Calculated properties

| formula | case | theory | remark | ΔBE(In 3d) relative to the In mean in the defect-free film [eV] |
|---|---|---|---|---|
| amorphous In-Ga-Zn oxide (In:Ga:Zn = 3:2:1) | In atom (neighbours O at 1.98, 2.09, 2.12, 2.20 and 2.29 Å; nearest metal Ga at 2.93 Å; 2.26 Å from the defect) at an O vacancy (charge +2; the missing O was bonded to 1 In, 2 Ga and 1 Zn; nearest metals In at 2.3 Å, Zn at 2.4 Å, Ga at 2.6 Å, Ga at 2.7 Å and Ga at 3.1 Å) | HSE06 ΔSCF on r2SCAN geometries | not checked against measurements; a learned potential made the glass; without the cell's charged background, about 0.2 eV higher per unit of positive charge | 0.26 |
| amorphous In-Ga-Zn-O (In:Ga:Zn = 4:1:1) | In atom (neighbours O at 2.10, 2.13, 2.14 and 2.18 Å; H at 1.92 Å; nearest metal In at 3.16 Å; 1.92 Å from the defect) at an O vacancy holding one H (charge +1; as H on metal; the missing O was bonded to 3 In and 1 Zn; nearest metals In at 2.2 Å, In at 2.3 Å, Zn at 2.5 Å, In at 2.6 Å and Ga at 3.3 Å) | LAK ΔSCF on r2SCAN geometries | not checked against measurements; a learned potential made the glass; without the cell's charged background, about 0.2 eV higher per unit of positive charge | 0.33 |
| amorphous In-Ga-Zn-O (In:Ga:Zn = 3:1:1) | In atom (neighbours O at 2.01, 2.14, 2.15 and 2.28 Å; H at 1.75 Å; nearest metal Ga at 2.97 Å; 1.75 Å from the defect) at an O vacancy with one H 2.7 Å away (charge -1; as H on metal; the missing O was bonded to 4 In; the metals nearest to the vacant site are In at 1.9 Å, In at 2.3 Å, In at 2.6 Å, In at 2.7 Å and In at 2.8 Å) | r2SCAN ΔSCF | not checked against measurements; a learned potential made the glass; it may ionize in a larger cell; metals trap two of the electrons, and in HSE06 such forms are almost never as stable as charge +1; without the cell's charged background, about 0.2 eV higher per unit of positive charge | -0.28 |
| amorphous In-Ga mixed oxide with a molar In-to-Ga ratio of 2:1 | In atom (with a share of the trapped electrons; neighbours O at 2.14, 2.24 and 2.30 Å; H at 2.10 Å; nearest metal Ga at 2.62 Å; 1.52 Å from the defect) at an O vacancy holding one H (charge -1; as H on metal; the missing O was bonded to 1 In and 2 Ga; nearest metals In at 1.5 Å, Ga at 2.1 Å, Ga at 2.1 Å, In at 3.2 Å and Ga at 3.4 Å) | HSE06 ΔSCF on r2SCAN geometries | not checked against measurements; a learned potential made the glass; the structure isn't a minimum in HSE06; it may ionize in a larger cell; metals trap two of the electrons, and in HSE06 such forms are almost never as stable as charge +1; without the cell's charged background, about 0.2 eV higher per unit of positive charge | -0.29 |